Calculations on SrPdNiZn (R3m) with PBEsol yield a density of electronic states g(E) within roughly 0.4 eV on either side of the Fermi level of 0.513 states/eV per atom.
With r2SCAN+SOC, we obtain for a neutral copper vacancy in tetragonal silver copper vanadium telluride (Ag2CuVTe4) (P-42m, tetragonal) (relative to the pure elements, supercell of 32 atoms) (remark: doubtful: it includes the strain energy of another functional's geometry) a ΔEf of 0.74 eV.
With PBEsol, we obtain for tetragonal Y-Ru-In compound Y3Ru2In (P4/mmm, tetragonal) a minimum optical phonon frequency ω_min at the Γ point (imaginary modes negative) of 65.12 cm-1.
Calculations on orthorhombic MgZn7SeTe7 (Pmm2, orthorhombic) with PBEsol yield a volume per atom of 27.8 Å^3/atom.
Calculations on tetragonal calcium iridium gallium silicide (Ca2Ir2GaSi) (P4mm, tetragonal) with HSE06 yield a density of electronic states g(E) within roughly 0.4 eV on either side of the Fermi level of 0.330 states/eV per atom.
Calculations on trigonal Ru-Rh-Co compound Ru3Rh2Co5 (P3m1, trigonal) with PBEsol (remark: doubtful) yield a formation energy from the elements of 0.11 eV atom⁻¹.
Calculations on monoclinic Mg2Cd3STe4 (Cm, monoclinic) with PET-OMAD-S (machine-learned potential) yield a compression modulus of 40 GPa.
Calculations on a (110) thin film of Ba-Pt compound Ba2Pt3 (≈7 Å thick, Pt → Pd substitution at the outermost Pt sites) with PBEsol yield a mean nearest-neighbour (NN) spacing of 2.771 Å, an out-of-plane distance between the outermost atoms of 6.446 Å and a separation between a replacement atom and the closest atom in the rest of the thin film of 2.659 Å.
Calculations on a neutral niobium vacancy in tetragonal NbWGe2Si2 (P4mm, tetragonal) (supercell of 24 atoms) with r2SCAN yield a density of electronic states g(E) within roughly 0.4 eV on either side of the Fermi level of 0.337 states/eV per atom.
Calculations on Mo substituting for Au in Nb3Au (Pm-3n) (1 in 8) with AM05 (remark: doubtful: it includes the strain energy of another functional's geometry) yield a substitution energy E_sub of 0.02 eV.
Calculations on the hexagonal Ru-Ir compound Ru3Ir (11-20) surface (P-6m2, hexagonal) (5.4 Å thick film) with r2SCAN yield a density of electronic states g(E) within roughly 0.2 eV on either side of the Fermi level of 1.400 states/eV per atom.
With HSE06, we obtain for hexagonal titanium vanadium aluminum nitride (Ti2V2AlN3) (P63/mmc, hexagonal) a density of electronic states g(E) within roughly 0.4 eV on either side of the Fermi level of 0.381 states/eV per atom, a Hill shear modulus of 154.7 GPa, a Young's modulus E in the Hill approximation of 382.6 GPa, an elastic stiffness constant C11 of 479.6 GPa, an elastic stiffness constant C12 of 136.2 GPa and an elastic stiffness constant C13 of 127.7 GPa.